DFT results

| formula | space group | theory | mixing energy relative to InP and InSb in the F-43m structure [meV atom⁻¹] |
|---|---|---|---|
| ordered InSb0.5P0.5 | #115 | WC | 48.10 |